A C atom occupying a B lattice site complexed with an O atom occupying a N lattice site in cubic boron nitride (charge state 0) was studied in r2SCAN (remark: such values missed their lab check, which had only other elements), where its ΔEB(B 1s) relative to the perfect crystal (initial state, mean of 3 atoms 2.0 Å from the defect centre) equals 0.55 eV and its ΔEB(B 1s) relative to the perfect crystal (initial state, mean of 3 atoms 3.2 Å from the defect centre) equals -0.20 eV.